## SnF4 (001), reaction SnCl2* + F* + SiCl4(g) → SnCl3* + SiFCl3(g) at a top Sn atom (originally bonded to 6 F), surface area of 1.65 nm² per cell
r2SCAN+rVV10 results
remark: not checked against measurements; a state may be metastable
reaction energy of the ligand's uptake: -0.09 eV